Formula; Theory; Remark; Intrinsic activation energy of the surface step, from the adsorbed reactant [eV]
HCO* → CO* + H* on Rh(100); optB88-vdW//rev-vdW-DF2; the same calculation in rev-vdW-DF2 missed its lab check; 0.56